DFT results

Calculations on interstitial O next to a vacancy of Ta in Al3Ta (I4/mmm) (D022 structure) with DFT-r2SCAN yield a relaxation volume (256-site supercell) of -0.9 Å³, a distance from the defect atom to the nearest Al atom of 1.98 Å, a distance from the O defect atom to the center of the vacant site of 1.59 Å and a Bader charge of the O defect atom of -1.90 e.
With PBEsol on r2SCAN+rVV10 geometries, we obtain for a shorted capacitor of monoclinic (P21/c) Hf0.5Zr0.5O2 (001) between O-ended IrO2(100) electrodes (8 cation planes thick, ordered alloy, clamped to the polar phase's lattice, twofold axis a along the polar phase's long axis, rutile IrO2 strained to fit the film, abrupt single-domain model) (remark: not checked against measurements; the reference film became distorted at an interface) an energy relative to the same capacitor with a polar film of 0 meV per formula unit and a part of the energy relative to the polar capacitor that comes from the two interfaces and the field of 0.48 J/m².
With rev-vdW-DF2, we obtain for the reaction Ir(CH2CHCH2)(CO)3(g) + 1/4 N2H4(g) → Ir(s) + 3/2 C2H2(g) + 3 CO(g) + 3/2 H2(g) + 1/4 N2(g) (remark: this method missed its lab check, putting depositions too far uphill) an electronic reaction energy of 5.25 eV, a reaction free energy with each gas at 1 bar (200 °C) of 1.35 eV, a reaction free energy with each gas at 1 bar (300 °C) of 0.66 eV and a reaction free energy with each gas at 1 bar (400 °C) of -0.03 eV.
With HISS, we obtain for the vacancy–arsenic complex (V(Ga)–As(Ga)) in gallium arsenide (N↑ − N↓ equivalent to 1 μB at q = 0 and 0 μB at q = -1) (remark: such values missed their lab check) a vertical emission energy if radiative (electron capture at charge 0) of 0.86 eV, a vertical photoionization energy (electron release from charge -1) of 1.44 eV, a vertical emission energy if radiative (hole capture at charge -1) of 0.28 eV and a vertical photoionization energy (hole release from charge 0) of 0.85 eV.